Computed values

crystal & case & method & remark & s contribution to the local spin moment in the PAW sphere [electrons] \\
\hline
InGaZnO$_{4}$ in a low-density amorphous state at 4.75 g/cm³ & H atom (neighbours Ga at 1.56 Å (which has 3 O); nearest O at 2.70 and 2.84 Å) at an O vacancy holding one H (charge 0; as H on metal; the missing O was bonded to 2 In and 1 Ga; nearest metals Ga at 1.7 Å, In at 2.7 Å, Zn at 3.3 Å, Ga at 3.3 Å and In at 3.4 Å) & HSE06 on r²SCAN geometries & a learned potential made the glass & 0.001 \\